Computed values

## Al(C2H5)I2_ads → Al(C2H5)I_ads + I_ads on aluminum-terminated Al3Ta(110)
rev-vdW-DF2 results
d(Al–I) at the transition state for the bond being cleaved: 5.06 Å
magnitude of the TS imaginary frequency with the slab atoms held fixed: 17 cm-1
transition-state net Bader charge of the adsorbate: -0.94 e
zero-point energy correction to the forward activation energy: -0.01 eV

## AlHI2* → AlHI* + I* on Al/Ni-terminated NiAl(110)
rev-vdW-DF2 results
d(Al–I) at the transition state for the bond being cleaved: 2.94 Å
magnitude of the TS imaginary frequency with the slab atoms held fixed: 19 cm-1
transition-state net Bader charge of the adsorbate: 0.05 e
zero-point energy correction to the forward activation energy: -0.01 eV